RbSbS2 [P-1]
functional: r2SCAN+rVV10
electron density of states mass: 2.7 m_e
effective density of conduction states at 300 K: 1.1e+20 per cm³
distance to the next conduction band: 0.04 eV
hole mass: 4.9 m_e
hole density of states mass: 5.5 m_e
effective density of valence states at 300 K: 3.2e+20 per cm³

NaTlCaCl4 [Imma, No. 74]
functional: r2SCAN+rVV10
nearest neighbours (Ca–Cl): 2.70 Å
nearest neighbours (Na–Cl): 2.75 Å
nearest neighbours (Tl–Cl): 3.02 Å

Mn3Pd12Ag [P4/mmm]
functional: r2SCAN meta-GGA
largest spin moment within a sphere: 4.20 μB

VMnAs2 [P-3m1, No. 164]
functional: r2SCAN meta-GGA
field gradient Vzz (V): -2.76 ×10²¹ V/m²
field gradient's asymmetry (V): 0.00
quadrupole coupling size (V): 3.46 MHz
highest NQR line (V): 0.742 MHz
field gradient Vzz (Mn): -3.37 ×10²¹ V/m²
field gradient's asymmetry (Mn): 0.00

BaLa2MgCo [P4/mmm, No. 123]
functional: r2SCAN meta-GGA
absorption of a small sphere in water (400 to 700 nm): 21 μm²/μm³
absorption of a small sphere in water (700 to 1350 nm): 5.1 μm²/μm³

Sr2MnNi3Ge4 [P-4m2]
functional: r2SCAN meta-GGA
mean Bader basin volume (Sr): 17.4 Å³
mean Bader basin volume (Mn): 14.2 Å³
mean Bader basin volume (Ni): 15.9 Å³
mean Bader basin volume (Ge): 20.6 Å³

L12 LuAl3 [Pm-3m, No. 221]
functional: r2SCAN meta-GGA
field gradient Vzz (Lu): 0.00 ×10²¹ V/m²
field gradient Vzz (Al): 2.13 ×10²¹ V/m²
field gradient's asymmetry (Al): 0.00
quadrupole coupling size (Al): 7.54 MHz
highest NQR line (Al): 2.26 MHz

HfZrCoAs [P21/m, No. 11]
functional: r2SCAN meta-GGA
remark: metallic, and in good metals electrons carry most of the heat
bulk over shear modulus: 1.69
longitudinal sound speed: 5.17 km/s
transverse sound speed: 2.97 km/s
mean sound speed: 3.30 km/s
Debye temperature: 379 K
minimum lattice thermal conductivity: 0.92 W/(m K)

TmOsB4 [Pbam, No. 55]
functional: r2SCAN meta-GGA
electrons per atom (filled shells, Tm 5d): 2.1
band centre from the Fermi level (filled shells, Tm 5d): -4.73 eV
electrons per atom (filled shells, Os 5d): 6.7
band centre from the Fermi level (filled shells, Os 5d): -3.83 eV
electrons per atom (filled shells, B 2p): 2.5
band centre from the Fermi level (filled shells, B 2p): -5.35 eV

CoPt8 [I4/mmm]
functional: r2SCAN meta-GGA
elastic constant (C11): 387 GPa
elastic constant (C12): 173 GPa
elastic constant (C13): 220 GPa
elastic constant (C33): 341 GPa
elastic constant (C44): 108 GPa
elastic constant (C66): 65.3 GPa

Sc2CoCuC [P4/mmm, No. 123]
functional: r2SCAN meta-GGA
quadrupole coupling size (Co): 86.9 MHz
highest NQR line (Co): 18.6 MHz
field gradient Vzz (Cu): -0.22 ×10²¹ V/m²
field gradient's asymmetry (Cu): 0.00
quadrupole coupling size (Cu): 1.15 MHz
highest NQR line (Cu): 0.575 MHz

BiRhSe [P213, No. 198]
functional: r2SCAN meta-GGA
energy above hull: 0.0 meV/atom
cohesive energy: 3.89 eV/atom
density: 10.19 g/cm³
formation energy with spin-orbit coupling: -0.440 eV/atom
measured: density 10.47 g/cm³ (pyrite type, 298 K, ordered, X-ray density)

C10H23N2O2PS2 [P-1, No. 2]
functional: r2SCAN+rVV10
formation energy: -0.30 eV per atom

Pd5Ag2Au2 [P-1, No. 2]
functional: r2SCAN meta-GGA
resistivity times mean free path along worst axis: 16.9 ×10⁻¹⁶ Ω m²

Sc3Rh2Ga4 [C2/m]
functional: r2SCAN meta-GGA
field gradient Vzz (Rh): 11.1 ×10²¹ V/m²
field gradient's asymmetry (Rh): 0.21

C12H8F3N3O [P-1]
functional: r2SCAN+rVV10
electron density of states mass: 5.1 m_e
effective density of conduction states at 300 K: 2.9e+20 per cm³
distance to the next conduction band: 0.02 eV
hole mass: 2.8 m_e
hole density of states mass: 4.2 m_e
effective density of valence states at 300 K: 2.2e+20 per cm³

Ba3CdPtO6 [R-3c]
functional: r2SCAN meta-GGA
distance to the next valence band: 0.00 eV

Rh2AgGa2 [P4/mbm, No. 127]
functional: r2SCAN meta-GGA
width of hyperbolic range: 0.00 eV
mean interband ε2 from 800 to 2500 nm: 33

V6PtAu [Pm-3]
functional: r2SCAN meta-GGA
reflectance (450 nm): 61 %
reflectance (550 nm): 65 %
reflectance (633 nm): 66 %
reflectance (650 nm): 66 %

BaSr2RuO5 [Immm, No. 71], 99Ru Mössbauer spectroscopy
functional: r2SCAN meta-GGA
isomer shift against Ru metal (Ru): -0.28 mm/s
quadrupole coupling (Ru): -0.77 mm/s
field gradient Vzz (Ru): -9.89 ×10²¹ V/m²
field gradient's asymmetry (Ru): 0.39

C28H32N6 [P-1, No. 2]
functional: r2SCAN with spin–orbit coupling
r2SCAN gap with the coupling: 3.44 eV

LiCdSBr [P3m1, No. 156]
functional: r2SCAN+rVV10
quadrupole coupling size (Br): 59.5 MHz
highest NQR line (Br): 29.7 MHz

bismuth titanate (Bi4Ti3O12) [Cc, No. 9]
functional: r2SCAN meta-GGA
distance to the next valence band: 0.00 eV

LaIr3P [I4mm, No. 107]
functional: r2SCAN meta-GGA
permittivity at 633 nm (ε1): -2.3
permittivity at 633 nm (ε2): 24

NaPtPS4 [I4/mcm, No. 140]
functional: r2SCAN meta-GGA
electron density of states mass: 1.4 m_e
effective density of conduction states at 300 K: 4.1e+19 per cm³
distance to the next conduction band: 0.42 eV
hole mass: 1.6 m_e
hole density of states mass: 1.6 m_e
effective density of valence states at 300 K: 5e+19 per cm³

LaMnGe3 [Cmmm]
functional: r2SCAN meta-GGA
mean Bader basin volume (La): 22.7 Å³
mean Bader basin volume (Mn): 13.9 Å³
mean Bader basin volume (Ge): 23.0 Å³

Ni3AuGa2 [P4/mmm]
functional: r2SCAN meta-GGA
bulk modulus: 179 GPa

K2TlLaCl6 [P21/c, No. 14]
functional: r2SCAN+rVV10
field gradient Vzz (K): 1.21 ×10²¹ V/m²
field gradient's asymmetry (K): 0.73
quadrupole coupling size (K): 1.77 MHz
highest NQR line (K): 0.959 MHz
field gradient Vzz (Tl): -4.78 ×10²¹ V/m²
field gradient's asymmetry (Tl): 0.72

CsZn4Sb3 [P4/mmm, No. 123]
functional: HSE06 hybrid DFT
computed band gap with spin-orbit coupling: 0.00 eV

KMnPaO5 [C2/c, No. 15]
functional: r2SCAN+U
formation energy: -2.67 eV per atom

Na6ZrO5 [I4mm, No. 107]
functional: r2SCAN meta-GGA
nearest neighbours (Zr–O): 1.99 Å
nearest neighbours (Na–O): 2.23 Å

Bi3GaTe6 [Cmc21]
functional: r2SCAN shifted to the HSE06 gap with spin–orbit coupling
refractive index at long wavelengths: 5.47
electronic permittivity: 30.0
refractive index at 589 nm: 3.52
birefringence at long wavelengths: 1.107
birefringence at 589 nm: 0.190
onset of direct absorption at 1 per μm: 0.58 eV